Relaxed structures from a DFT study of interstitial C at the Si core of the basal 90° Shockley partial in SiC (P63mc)

They can include metastable forms and reference structures, such as a clean host or a free molecule. Learned potentials proposed many of the starting structures, and made any amorphous part.

The defect in the dipole's cell (C449Si448, charge -1, net moment 1 μB), relaxed in r2SCAN:
897
Lattice="19.5304 -20.1947 -1.4829 17.7455 20.1947 1.5496 0 0 12.3107" pbc="T T T"
C 7.013 -2.981 -0.084
Si 5.335 -2.255 -0.098
C 19.111 -17.969 -0.006
Si 20.906 -17.345 -0.016
C 20.989 -15.45 0.002
C 15.7 -15.419 0.013
Si 17.47 -14.799 0.012
Si 22.78 -14.826 0.003
C 17.505 -12.905 0.024
C 22.818 -12.92 0.025
Si 15.741 -12.274 0.027
Si 21.045 -12.285 0.025
Si 26.391 -12.312 0.045
C 10.43 -10.416 0.026
C 15.739 -10.394 0.038
C 21.054 -10.39 0.039
C 26.401 -10.395 0.05
Si 13.964 -9.78 0.037
Si 19.274 -9.759 0.041
Si 24.621 -9.744 0.045
C 8.649 -7.953 0.002
C 13.942 -7.9 0.05
Si 10.421 -7.359 0.035
C 31.816 -5.315 0.045
Si 6.936 -4.854 -0.033
C 33.743 -2.811 0.026
C 28.172 -2.582 0.048
Si 26.22 -2.061 0.048
Si 31.973 -2.143 0.029
C 19.251 -7.862 0.053
C 24.618 -7.827 0.054
C 29.975 -7.823 0.055
Si 15.697 -7.259 0.056
Si 21.024 -7.228 0.055
Si 26.401 -7.168 0.058
C 10.412 -5.509 0.058
C 15.644 -5.375 0.075
C 20.97 -5.337 0.067
C 26.385 -5.246 0.064
Si 12.139 -4.82 0.078
Si 17.392 -4.727 0.074
Si 22.741 -4.687 0.068
Si 28.183 -4.559 0.054
C 12.083 -2.935 0.122
C 17.273 -2.835 0.09
C 22.623 -2.795 0.082
Si 15.479 -2.219 0.107
Si 20.794 -2.184 0.082
C 15.248 -0.334 0.133
C 20.568 -0.302 0.094
Si 18.765 0.323 0.098
Si 10.32 -2.409 0.151
Si 13.425 0.278 0.185
C 9.896 -0.575 0.448
Si 26.849 0.656 1.007
C 8.309 -0.56 1.101
Si 7.891 -2.393 1.441
C 2.935 -0.318 1.43
Si 4.761 0.292 1.375
C 4.941 2.184 1.438
Si 6.78 2.768 1.441
Si 18.252 -17.332 1.538
C 23.661 -15.471 1.538
C 18.335 -15.44 1.548
Si 20.115 -14.811 1.545
Si 7.768 -7.353 1.535
C 7.78 -5.497 1.52
C 4.44 -2.877 1.453
Si 2.716 -2.214 1.463
C 34.895 -0.29 1.549
C 29.694 -0.176 1.545
Si 36.691 0.333 1.537
C 26.455 2.415 1.491
Si 28.197 3.04 1.541
C 6.822 4.677 1.495
Si 10.431 10.442 1.544
Si 21.091 10.394 1.55
C 15.802 12.31 1.537
C 21.101 12.282 1.534
Si 17.586 12.932 1.533
Si 22.873 12.885 1.534
Si 12.243 12.979 1.537
C 17.647 14.824 1.517
C 22.91 14.762 1.513
Si 14.101 15.488 1.522
Si 19.437 15.451 1.509
C 19.559 17.349 1.482
Si 17.814 17.996 1.492
Si 14.836 -14.778 1.553
C 14.86 -12.894 1.563
C 20.155 -12.912 1.561
C 25.491 -12.944 1.577
Si 13.094 -12.273 1.565
Si 18.386 -12.282 1.565
Si 23.715 -12.293 1.568
C 13.09 -10.405 1.573
C 18.391 -10.393 1.577
C 23.728 -10.388 1.58
Si 11.314 -9.809 1.568
Si 16.615 -9.764 1.579
Si 21.945 -9.751 1.58
Si 27.293 -9.743 1.591
C 11.303 -7.947 1.575
C 16.589 -7.875 1.593
C 21.932 -7.847 1.591
C 27.298 -7.816 1.594
Si 13.054 -7.3 1.59
Si 18.353 -7.242 1.595
Si 23.713 -7.201 1.594
Si 29.083 -7.167 1.593
C 13.018 -5.425 1.613
C 18.294 -5.355 1.609
C 23.674 -5.301 1.603
C 29.099 -5.238 1.59
Si 9.543 -4.92 1.599
Si 14.751 -4.753 1.618
Si 20.054 -4.713 1.607
Si 30.929 -4.655 1.585
Si 25.458 -4.624 1.609
C 14.649 -2.86 1.644
C 19.931 -2.822 1.618
C 31.008 -2.758 1.573
C 25.378 -2.706 1.628
Si 18.124 -2.202 1.627
Si 34.675 -2.184 1.56
Si 23.506 -2.146 1.617
Si 29.215 -2.032 1.58
C 17.911 -0.317 1.637
C 23.267 -0.27 1.624
Si 21.44 0.338 1.624
Si 31.455 0.392 1.551
C 10.509 2.085 1.643
C 15.935 2.202 1.63
C 21.255 2.229 1.602
C 31.606 2.286 1.557
Si 12.302 2.77 1.637
Si 17.7 2.837 1.613
Si 22.999 2.87 1.588
Si 33.373 2.887 1.556
C 12.236 4.673 1.596
C 17.613 4.727 1.59
C 22.926 4.757 1.577
C 28.191 4.884 1.562
Si 8.628 5.289 1.559
Si 14.02 5.333 1.591
Si 19.38 5.364 1.582
Si 24.673 5.419 1.571
Si 29.96 5.458 1.563
C 8.638 7.221 1.553
C 13.992 7.24 1.571
C 19.339 7.257 1.567
C 24.646 7.294 1.569
C 29.96 7.327 1.572
Si 12.205 7.867 1.566
Si 17.559 7.879 1.567
Si 22.872 7.889 1.565
Si 28.182 7.919 1.571
C 12.208 9.779 1.551
C 17.551 9.771 1.553
C 22.858 9.763 1.554
Si 15.777 10.408 1.551
Si 26.399 10.377 1.561
C 9.558 -3.089 1.662
Si 12.866 -2.261 1.67
Si 16.102 0.308 1.66
C 12.573 -0.378 1.751
Si 10.704 0.185 1.886
C 27.161 0.037 2.647
Si 7.492 0.206 2.75
C 5.622 -0.36 2.884
Si 6.936 -4.855 3.044
C 7.013 -2.981 2.993
Si 5.335 -2.255 2.979
Si 2.077 0.321 2.98
C 7.687 2.105 2.969
C 2.246 2.213 3
Si 4.059 2.827 2.987
Si 5.933 5.334 3.036
Si 22.072 15.421 3.044
C 16.902 17.363 3.036
C 19.11 -17.97 3.073
Si 20.905 -17.346 3.062
C 20.989 -15.451 3.08
C 15.693 -15.424 3.09
Si 17.465 -14.802 3.089
Si 22.779 -14.826 3.081
C 17.502 -12.908 3.101
C 22.818 -12.921 3.102
Si 15.738 -12.278 3.104
Si 21.044 -12.286 3.103
Si 26.391 -12.312 3.123
C 10.43 -10.419 3.103
C 15.738 -10.397 3.115
C 21.054 -10.39 3.116
C 26.401 -10.396 3.127
Si 13.964 -9.781 3.115
Si 19.274 -9.759 3.118
Si 24.621 -9.745 3.122
C 8.649 -7.954 3.08
C 13.942 -7.901 3.127
C 19.251 -7.863 3.131
C 24.618 -7.83 3.131
C 29.975 -7.824 3.135
Si 10.421 -7.36 3.113
Si 15.696 -7.259 3.134
Si 21.024 -7.229 3.132
Si 26.402 -7.173 3.135
C 10.412 -5.51 3.136
C 20.969 -5.339 3.143
C 26.389 -5.254 3.144
C 31.817 -5.317 3.125
Si 22.741 -4.689 3.143
Si 28.198 -4.586 3.137
C 22.624 -2.798 3.149
C 33.745 -2.812 3.104
C 28.2 -2.64 3.139
Si 31.975 -2.146 3.108
C 32.268 -0.261 3.095
Si 34.052 0.348 3.092
Si 28.888 0.51 3.064
C 34.217 2.241 3.094
C 23.888 2.254 3.125
C 29.003 2.381 3.092
Si 9.545 2.693 3.135
Si 20.361 2.848 3.138
Si 25.611 2.91 3.099
Si 30.768 2.939 3.096
C 9.529 4.627 3.115
C 14.934 4.711 3.134
C 20.276 4.736 3.121
C 25.565 4.796 3.102
C 30.815 4.816 3.102
Si 11.321 5.298 3.126
Si 16.709 5.354 3.125
Si 22.035 5.376 3.114
Si 27.309 5.459 3.105
C 11.311 7.221 3.106
C 16.671 7.252 3.108
C 21.996 7.264 3.104
C 27.297 7.323 3.108
Si 9.532 7.868 3.093
Si 14.885 7.874 3.107
Si 20.222 7.881 3.103
Si 25.523 7.907 3.104
C 9.538 9.79 3.083
C 14.883 9.773 3.092
C 20.209 9.766 3.091
C 25.513 9.77 3.1
Si 13.106 10.419 3.088
Si 18.44 10.403 3.089
Si 23.74 10.382 3.091
C 13.128 12.33 3.078
C 18.459 12.299 3.074
C 23.74 12.257 3.077
Si 14.921 12.946 3.074
Si 20.236 12.917 3.07
C 14.979 14.841 3.062
C 20.291 14.806 3.051
Si 16.781 15.466 3.054
C 15.643 -5.376 3.152
Si 12.139 -4.82 3.156
Si 17.391 -4.728 3.151
C 12.082 -2.935 3.2
C 17.273 -2.836 3.165
Si 10.32 -2.409 3.229
Si 15.479 -2.22 3.183
Si 20.796 -2.188 3.152
Si 26.275 -2.113 3.204
C 15.248 -0.334 3.207
C 20.577 -0.306 3.152
Si 18.77 0.322 3.165
Si 24.131 0.371 3.171
C 13.242 2.171 3.187
C 18.605 2.215 3.151
Si 15.017 2.818 3.165
Si 13.424 0.278 3.261
C 9.896 -0.575 3.525
C 25.972 -0.253 3.454
C 8.309 -0.56 4.179
C 4.44 -2.877 4.531
Si 7.891 -2.393 4.519
Si 2.716 -2.214 4.541
C 2.936 -0.319 4.508
Si 4.761 0.292 4.453
C 4.942 2.184 4.516
Si 6.78 2.768 4.519
Si 18.247 -17.334 4.614
C 23.661 -15.471 4.615
C 18.332 -15.441 4.625
Si 14.833 -14.781 4.632
Si 20.113 -14.812 4.622
C 14.859 -12.895 4.641
C 20.154 -12.913 4.638
Si 13.092 -12.277 4.642
Si 18.385 -12.283 4.642
Si 23.715 -12.294 4.646
C 13.089 -10.408 4.65
Si 11.314 -9.81 4.645
Si 7.768 -7.354 4.613
C 7.78 -5.497 4.597
Si 34.674 -2.184 4.64
C 34.892 -0.291 4.631
C 29.644 -0.195 4.607
Si 36.69 0.333 4.617
Si 31.424 0.383 4.627
C 31.59 2.275 4.634
Si 33.362 2.881 4.633
Si 28.171 3.002 4.647
C 6.823 4.677 4.573
C 28.181 4.859 4.64
Si 8.628 5.289 4.636
Si 24.675 5.411 4.639
Si 29.949 5.444 4.644
C 8.638 7.221 4.631
C 13.992 7.24 4.648
C 19.339 7.257 4.643
C 24.647 7.289 4.638
C 29.956 7.317 4.65
Si 12.205 7.866 4.643
Si 17.559 7.879 4.644
Si 22.873 7.887 4.639
Si 28.181 7.915 4.649
C 12.208 9.779 4.629
C 17.551 9.771 4.63
C 22.859 9.762 4.631
Si 10.431 10.441 4.623
Si 15.777 10.408 4.628
Si 21.091 10.393 4.627
Si 26.399 10.376 4.639
C 15.801 12.31 4.615
C 21.101 12.281 4.612
Si 17.585 12.932 4.611
Si 22.873 12.884 4.611
Si 12.244 12.977 4.616
C 17.647 14.824 4.595
C 22.91 14.762 4.591
Si 14.102 15.487 4.6
Si 19.437 15.451 4.586
C 19.559 17.348 4.56
Si 17.814 17.996 4.57
C 18.014 19.892 4.556
C 25.491 -12.945 4.654
C 18.39 -10.394 4.654
C 23.727 -10.389 4.658
Si 16.615 -9.766 4.656
Si 21.943 -9.755 4.658
Si 27.293 -9.745 4.669
C 11.303 -7.947 4.652
C 16.588 -7.876 4.67
C 21.927 -7.853 4.669
C 27.298 -7.82 4.673
Si 13.054 -7.3 4.667
Si 18.352 -7.243 4.672
Si 23.706 -7.212 4.672
Si 29.083 -7.171 4.677
C 13.018 -5.425 4.69
C 18.293 -5.356 4.686
C 23.662 -5.318 4.68
C 29.1 -5.245 4.678
Si 9.543 -4.92 4.676
Si 14.751 -4.753 4.695
Si 20.053 -4.714 4.683
Si 25.444 -4.658 4.693
Si 30.93 -4.66 4.666
C 9.558 -3.089 4.74
C 14.649 -2.86 4.721
C 19.929 -2.822 4.689
C 25.343 -2.776 4.714
C 31.01 -2.762 4.655
Si 12.866 -2.261 4.747
Si 18.123 -2.202 4.701
Si 23.49 -2.161 4.691
Si 29.218 -2.054 4.659
C 17.91 -0.317 4.704
C 23.232 -0.282 4.683
Si 16.101 0.308 4.732
Si 21.426 0.333 4.683
C 10.509 2.085 4.721
C 15.935 2.202 4.705
C 21.253 2.227 4.674
C 26.439 2.357 4.683
Si 12.302 2.77 4.714
Si 17.699 2.837 4.687
Si 22.998 2.868 4.665
C 12.236 4.673 4.673
C 17.613 4.726 4.665
C 22.925 4.755 4.651
Si 14.02 5.332 4.668
Si 19.38 5.363 4.657
C 12.574 -0.378 4.828
Si 10.704 0.185 4.963
Si 26.609 0.515 5.03
Si 7.493 0.206 5.827
C 5.622 -0.361 5.962
C 7.687 2.105 6.047
C 19.109 -17.97 6.148
Si 20.905 -17.346 6.138
Si 6.936 -4.855 6.122
C 7.013 -2.981 6.071
Si 5.335 -2.255 6.057
Si 2.077 0.321 6.058
Si 28.786 0.533 6.122
C 2.246 2.213 6.077
Si 4.059 2.826 6.064
Si 5.933 5.334 6.114
Si 20.235 12.917 6.147
C 14.979 14.841 6.141
C 20.291 14.806 6.129
Si 22.072 15.421 6.122
Si 16.78 15.466 6.132
C 16.901 17.363 6.115
C 20.988 -15.451 6.157
C 15.692 -15.426 6.168
Si 17.464 -14.803 6.166
Si 22.779 -14.827 6.158
C 17.502 -12.908 6.178
C 22.818 -12.921 6.18
Si 15.737 -12.278 6.181
Si 21.044 -12.287 6.18
Si 26.391 -12.313 6.2
C 10.43 -10.418 6.18
C 15.738 -10.397 6.192
C 21.053 -10.392 6.194
C 26.401 -10.397 6.205
Si 13.964 -9.781 6.191
Si 19.273 -9.76 6.195
Si 24.621 -9.747 6.2
C 8.649 -7.954 6.157
C 13.942 -7.901 6.204
C 19.25 -7.864 6.208
C 24.616 -7.833 6.209
C 29.975 -7.826 6.216
Si 10.421 -7.359 6.19
Si 15.696 -7.259 6.211
Si 21.022 -7.231 6.21
Si 26.402 -7.179 6.214
C 10.412 -5.51 6.213
C 15.643 -5.375 6.229
C 20.964 -5.341 6.22
C 26.385 -5.266 6.224
C 31.816 -5.318 6.205
Si 12.139 -4.82 6.233
Si 17.391 -4.727 6.228
Si 22.735 -4.695 6.22
Si 28.178 -4.569 6.212
C 17.274 -2.835 6.241
C 22.609 -2.803 6.224
C 33.741 -2.811 6.183
C 28.163 -2.595 6.206
Si 20.786 -2.186 6.227
Si 31.969 -2.147 6.19
C 20.554 -0.304 6.218
C 32.241 -0.262 6.169
Si 18.758 0.322 6.235
Si 34.035 0.348 6.168
C 18.599 2.215 6.225
C 34.209 2.239 6.17
C 23.852 2.257 6.214
C 29.009 2.391 6.179
Si 9.545 2.693 6.213
Si 15.017 2.818 6.242
Si 20.355 2.849 6.211
Si 30.763 2.935 6.179
Si 25.561 2.964 6.209
C 9.529 4.627 6.193
C 14.934 4.71 6.211
C 20.274 4.737 6.196
C 25.544 4.828 6.187
C 30.814 4.813 6.181
Si 11.321 5.298 6.204
Si 16.709 5.353 6.202
Si 22.033 5.378 6.188
Si 27.303 5.454 6.183
C 11.312 7.221 6.184
C 16.671 7.252 6.185
C 21.996 7.266 6.179
C 27.296 7.32 6.185
Si 9.532 7.868 6.171
Si 14.885 7.873 6.184
Si 20.221 7.881 6.18
Si 25.521 7.904 6.179
C 9.539 9.789 6.162
C 14.883 9.773 6.17
C 20.208 9.766 6.168
C 25.512 9.768 6.176
Si 13.106 10.418 6.167
Si 18.439 10.403 6.166
Si 23.739 10.382 6.169
C 13.128 12.329 6.157
C 18.459 12.299 6.152
C 23.74 12.256 6.154
Si 14.921 12.946 6.153
C 12.083 -2.934 6.278
Si 10.32 -2.409 6.307
Si 15.479 -2.219 6.26
Si 26.193 -2.077 6.259
C 15.249 -0.334 6.283
Si 13.425 0.278 6.338
Si 23.986 0.359 6.268
C 13.243 2.171 6.264
C 25.714 -0.253 6.392
C 9.897 -0.575 6.603
C 8.309 -0.56 7.256
Si 4.761 0.292 7.53
C 4.44 -2.877 7.609
Si 7.891 -2.393 7.596
Si 2.716 -2.214 7.618
C 2.936 -0.319 7.585
C 4.942 2.183 7.594
Si 6.78 2.768 7.596
C 19.558 17.348 7.637
Si 17.814 17.995 7.648
C 18.014 19.891 7.634
Si 18.249 -17.334 7.69
C 23.661 -15.471 7.693
C 18.334 -15.441 7.701
Si 14.832 -14.781 7.709
Si 20.114 -14.812 7.699
C 14.859 -12.895 7.718
C 20.155 -12.913 7.716
C 25.491 -12.945 7.732
Si 13.092 -12.275 7.718
Si 18.386 -12.283 7.719
Si 23.715 -12.294 7.724
C 13.089 -10.406 7.727
C 18.39 -10.394 7.731
C 23.726 -10.39 7.736
Si 11.314 -9.809 7.722
Si 16.615 -9.765 7.733
Si 21.943 -9.755 7.735
Si 27.293 -9.745 7.748
C 11.303 -7.946 7.73
C 16.588 -7.875 7.747
C 21.926 -7.853 7.747
Si 7.768 -7.353 7.69
Si 13.054 -7.299 7.745
Si 18.352 -7.242 7.749
Si 23.705 -7.211 7.749
C 7.78 -5.497 7.675
Si 30.924 -4.653 7.742
C 30.997 -2.757 7.731
Si 34.671 -2.184 7.717
Si 29.196 -2.03 7.732
C 34.884 -0.291 7.704
C 29.606 -0.183 7.694
Si 36.685 0.333 7.693
Si 31.391 0.381 7.705
C 31.59 2.272 7.713
C 26.412 2.387 7.741
Si 22.973 2.877 7.746
Si 33.358 2.878 7.711
Si 28.156 2.997 7.722
C 6.823 4.677 7.651
C 17.612 4.727 7.743
C 22.914 4.764 7.731
C 28.177 4.859 7.72
Si 8.629 5.289 7.714
Si 14.021 5.332 7.746
Si 19.379 5.364 7.734
Si 24.662 5.428 7.723
Si 29.945 5.441 7.722
C 8.638 7.22 7.709
C 13.993 7.24 7.726
C 19.339 7.258 7.721
C 24.641 7.301 7.719
C 29.955 7.316 7.728
Si 12.205 7.866 7.721
Si 17.559 7.879 7.721
Si 22.869 7.892 7.718
Si 28.18 7.915 7.725
C 12.208 9.778 7.707
C 17.551 9.771 7.708
C 22.856 9.765 7.709
Si 10.431 10.44 7.702
Si 15.777 10.408 7.706
Si 21.09 10.395 7.705
Si 26.398 10.376 7.715
C 15.801 12.31 7.693
C 21.1 12.283 7.689
Si 17.585 12.932 7.688
Si 22.872 12.885 7.689
Si 12.243 12.977 7.695
C 17.647 14.824 7.673
C 22.91 14.762 7.668
Si 14.101 15.487 7.679
Si 19.437 15.451 7.664
C 27.298 -7.821 7.752
Si 29.08 -7.164 7.752
C 13.019 -5.425 7.768
C 18.293 -5.355 7.764
C 23.658 -5.318 7.758
C 29.092 -5.231 7.75
Si 9.543 -4.92 7.754
Si 14.752 -4.752 7.773
Si 20.052 -4.713 7.762
Si 25.438 -4.654 7.763
C 9.558 -3.089 7.817
C 14.65 -2.859 7.799
C 19.927 -2.82 7.769
C 25.323 -2.772 7.776
Si 12.867 -2.261 7.825
Si 18.121 -2.2 7.779
Si 23.461 -2.155 7.769
C 17.907 -0.315 7.784
C 23.117 -0.288 7.772
Si 16.1 0.309 7.811
Si 21.365 0.335 7.769
C 10.51 2.085 7.799
C 15.933 2.202 7.783
C 21.23 2.231 7.755
Si 12.303 2.77 7.792
Si 17.697 2.837 7.765
C 12.237 4.673 7.751
C 12.576 -0.377 7.906
Si 26.571 0.506 7.864
Si 10.705 0.185 8.041
Si 7.493 0.206 8.905
C 5.622 -0.361 9.04
C 7.013 -2.981 9.149
Si 5.335 -2.255 9.135
Si 2.076 0.321 9.134
C 7.687 2.105 9.125
Si 4.058 2.826 9.142
C 19.11 -17.969 9.226
Si 20.905 -17.345 9.216
C 20.989 -15.451 9.235
C 15.698 -15.421 9.244
Si 17.468 -14.8 9.242
Si 22.779 -14.826 9.236
C 8.648 -7.953 9.235
Si 6.936 -4.855 9.2
C 32.236 -0.261 9.244
Si 34.032 0.349 9.242
C 2.246 2.213 9.154
C 34.214 2.24 9.245
Si 5.933 5.334 9.192
Si 9.532 7.867 9.249
C 9.539 9.788 9.24
C 14.883 9.773 9.248
C 20.207 9.767 9.246
Si 13.106 10.419 9.245
Si 18.439 10.404 9.244
Si 23.738 10.384 9.246
C 13.129 12.329 9.235
C 18.459 12.299 9.229
C 23.74 12.258 9.232
Si 14.921 12.946 9.231
Si 20.235 12.918 9.225
C 14.979 14.841 9.219
C 20.291 14.807 9.206
Si 22.072 15.421 9.199
Si 16.78 15.466 9.21
C 16.899 17.363 9.192
C 17.504 -12.906 9.255
C 22.818 -12.921 9.258
Si 15.74 -12.274 9.257
Si 21.044 -12.286 9.258
Si 26.391 -12.312 9.278
C 10.43 -10.416 9.258
C 15.739 -10.394 9.269
C 21.053 -10.391 9.272
C 26.401 -10.396 9.283
Si 13.964 -9.779 9.268
Si 19.273 -9.76 9.273
Si 24.621 -9.746 9.278
C 13.942 -7.9 9.282
C 19.249 -7.864 9.286
C 24.616 -7.831 9.287
C 29.974 -7.822 9.291
Si 10.421 -7.359 9.268
Si 15.697 -7.259 9.289
Si 21.021 -7.23 9.287
Si 26.401 -7.175 9.29
C 10.413 -5.509 9.291
C 15.644 -5.375 9.308
C 20.963 -5.34 9.299
C 26.383 -5.26 9.297
C 31.814 -5.315 9.281
Si 12.139 -4.82 9.311
Si 17.392 -4.726 9.307
Si 22.733 -4.693 9.299
Si 28.175 -4.558 9.288
C 17.275 -2.834 9.322
C 22.603 -2.804 9.308
C 33.738 -2.81 9.26
C 28.159 -2.581 9.282
Si 15.481 -2.218 9.339
Si 20.781 -2.184 9.31
Si 26.185 -2.061 9.298
Si 31.964 -2.145 9.263
C 20.531 -0.303 9.315
C 25.667 -0.246 9.279
Si 18.747 0.322 9.324
Si 23.952 0.365 9.296
Si 28.716 0.525 9.25
C 13.243 2.171 9.342
C 18.592 2.216 9.307
C 23.843 2.264 9.283
C 29.001 2.386 9.251
Si 9.545 2.693 9.291
Si 15.018 2.818 9.321
Si 20.345 2.852 9.293
Si 30.758 2.929 9.251
Si 25.555 2.97 9.265
C 9.529 4.627 9.27
C 14.935 4.71 9.289
C 20.27 4.739 9.276
C 25.538 4.837 9.263
C 30.813 4.811 9.258
Si 11.321 5.298 9.281
Si 16.71 5.353 9.281
Si 22.027 5.383 9.268
Si 27.299 5.461 9.258
C 11.312 7.221 9.262
C 16.672 7.252 9.263
C 21.994 7.27 9.259
C 27.294 7.326 9.262
Si 14.886 7.873 9.262
Si 20.219 7.883 9.258
Si 25.52 7.911 9.257
C 25.512 9.773 9.254
C 12.083 -2.934 9.355
Si 10.32 -2.409 9.384
C 15.251 -0.333 9.364
Si 13.426 0.279 9.417
C 9.897 -0.575 9.681
C 8.309 -0.56 10.334
Si 4.761 0.292 10.608
C 4.44 -2.876 10.686
Si 7.891 -2.393 10.674
Si 2.716 -2.214 10.696
C 2.935 -0.318 10.662
Si 26.59 0.503 10.663
C 4.941 2.184 10.671
Si 6.78 2.768 10.674
C 6.823 4.677 10.728
C 22.91 14.762 10.746
Si 19.437 15.452 10.742
C 19.558 17.349 10.715
Si 17.814 17.996 10.725
C 18.013 19.891 10.709
Si 18.252 -17.332 10.769
C 23.661 -15.471 10.771
C 18.335 -15.439 10.78
Si 14.847 -14.766 10.785
Si 20.115 -14.811 10.778
C 14.866 -12.885 10.795
C 20.155 -12.912 10.794
C 25.491 -12.944 10.81
Si 13.096 -12.271 10.795
Si 18.386 -12.282 10.797
Si 23.715 -12.293 10.802
C 13.09 -10.404 10.804
C 18.391 -10.393 10.81
C 23.727 -10.388 10.814
Si 11.314 -9.809 10.8
Si 16.615 -9.764 10.811
Si 21.943 -9.753 10.813
Si 27.293 -9.742 10.825
C 11.303 -7.946 10.808
C 16.588 -7.874 10.825
C 21.927 -7.851 10.824
C 27.297 -7.815 10.829
Si 7.768 -7.353 10.768
Si 13.054 -7.299 10.823
Si 18.352 -7.242 10.828
Si 23.706 -7.207 10.827
Si 29.08 -7.161 10.828
C 7.78 -5.496 10.753
C 13.019 -5.425 10.846
C 18.294 -5.354 10.842
C 23.661 -5.313 10.836
C 29.093 -5.227 10.825
Si 9.543 -4.92 10.831
Si 20.054 -4.712 10.842
Si 25.441 -4.644 10.834
Si 30.924 -4.65 10.818
C 25.334 -2.759 10.841
C 30.999 -2.752 10.807
Si 23.471 -2.15 10.843
Si 34.672 -2.184 10.793
Si 29.202 -2.022 10.814
C 23.144 -0.28 10.845
C 34.889 -0.29 10.778
C 29.638 -0.173 10.784
Si 21.379 0.337 10.849
Si 36.688 0.333 10.768
Si 31.42 0.389 10.787
C 21.232 2.232 10.833
C 31.605 2.28 10.785
C 26.428 2.387 10.789
Si 17.697 2.837 10.847
Si 22.973 2.879 10.817
Si 33.37 2.883 10.784
Si 28.171 3.016 10.783
C 12.237 4.673 10.829
C 17.613 4.727 10.824
C 22.915 4.766 10.808
C 28.179 4.872 10.796
Si 8.628 5.289 10.792
Si 14.021 5.332 10.824
Si 19.379 5.365 10.815
Si 24.658 5.441 10.795
Si 29.951 5.45 10.797
C 8.638 7.22 10.787
C 13.992 7.24 10.804
C 19.339 7.258 10.801
C 24.64 7.31 10.796
C 29.956 7.322 10.805
Si 12.205 7.866 10.799
Si 17.559 7.879 10.8
Si 22.868 7.895 10.796
Si 28.181 7.919 10.802
C 12.207 9.779 10.785
C 17.551 9.771 10.786
C 22.855 9.768 10.787
Si 10.43 10.443 10.779
Si 15.777 10.408 10.784
Si 21.089 10.396 10.783
Si 26.398 10.377 10.794
C 15.802 12.31 10.771
C 21.1 12.283 10.767
Si 17.585 12.932 10.766
Si 22.872 12.885 10.767
Si 12.243 12.979 10.772
C 17.647 14.824 10.751
Si 14.099 15.488 10.756
Si 14.752 -4.752 10.851
C 9.558 -3.089 10.895
C 14.65 -2.859 10.877
C 19.93 -2.82 10.854
Si 12.867 -2.261 10.903
Si 18.123 -2.2 10.862
C 17.909 -0.315 10.874
Si 16.101 0.309 10.895
C 10.509 2.085 10.876
C 15.933 2.202 10.864
Si 12.303 2.77 10.87
C 12.575 -0.377 10.984
Si 10.705 0.185 11.119
Si 7.492 0.206 11.983
C 5.622 -0.36 12.117
C 25.761 -0.242 12.215
Si 2.076 0.321 12.212
C 7.687 2.105 12.202
C 2.246 2.213 12.232
Si 4.059 2.827 12.219
C 32.265 -0.259 12.322
Si 34.05 0.35 12.32
Si 24.022 0.374 12.346
Si 28.915 0.599 12.323
C 34.217 2.242 12.324
C 23.861 2.268 12.35
C 29.063 2.452 12.314
Si 25.559 2.999 12.304
Si 30.804 2.97 12.322
C 9.529 4.627 12.348
C 30.834 4.839 12.335
C 25.541 4.853 12.327
Si 5.933 5.334 12.269
Si 22.033 5.38 12.349
Si 27.304 5.469 12.332
C 11.311 7.221 12.339
C 16.671 7.252 12.341
C 21.996 7.267 12.338
C 27.297 7.33 12.34
Si 9.532 7.868 12.326
Si 14.885 7.874 12.34
Si 20.221 7.882 12.337
Si 25.52 7.909 12.337
C 9.538 9.79 12.317
C 14.883 9.773 12.325
C 20.208 9.767 12.324
C 25.511 9.772 12.333
Si 13.106 10.419 12.322
Si 18.439 10.403 12.322
Si 23.739 10.384 12.325
C 13.128 12.33 12.311
C 18.459 12.299 12.307
C 23.74 12.258 12.31
Si 14.921 12.946 12.307
Si 20.235 12.917 12.303
C 14.979 14.841 12.295
C 20.291 14.807 12.284
Si 22.072 15.421 12.277
Si 16.78 15.466 12.287
C 16.9 17.363 12.269
C 13.243 2.171 12.421
C 18.601 2.216 12.388
Si 9.545 2.693 12.368
Si 15.017 2.818 12.4
Si 20.356 2.85 12.375
C 14.934 4.711 12.368
C 20.275 4.738 12.357
Si 11.321 5.298 12.359
Si 16.709 5.354 12.359
C 18.013 19.892 13.786
